1. Ba<sub>2</sub>ZrO<sub>4</sub>(001) [I4/mmm] with a BeO(10-10) [P6<sub>3</sub>mc] overlayer: r2SCAN+rVV10 with HSE06 band edges E<sub>v</sub>(BeO) - E<sub>v</sub>(Ba<sub>2</sub>ZrO<sub>4</sub>) -0.545 eV, E<sub>c</sub>(BeO) - E<sub>c</sub>(Ba<sub>2</sub>ZrO<sub>4</sub>) 4.44 eV
2. amorphous SiO2/HfO2 with an oxide layer of 50% Be and 50% W: DFT (r2SCAN) (remark: a learned potential made the glass) ΔV<sub>th</sub> 0.001 V, added thickness 2.77 Å, relative energy per cation (crystalline oxide = 0) 0.319 eV
3. LaTaO<sub>4</sub>(100) [P2<sub>1</sub>/c] with a CdF<sub>2</sub>(110) [Fm-3m] overlayer: r2SCAN+rVV10 with HSE06 band edges E<sub>v</sub>(CdF<sub>2</sub>) - E<sub>v</sub>(LaTaO<sub>4</sub>) -1.84 eV, E<sub>c</sub>(CdF<sub>2</sub>) - E<sub>c</sub>(LaTaO<sub>4</sub>) -1.61 eV
4. PrOI(001) [P4/nmm] with a NaF(100) [Fm-3m] overlayer: r2SCAN+rVV10 with HSE06 band edges (remark: 4f levels left out) E<sub>v</sub>(NaF) - E<sub>v</sub>(PrOI) -1.61 eV, E<sub>c</sub>(NaF) - E<sub>c</sub>(PrOI) 2.91 eV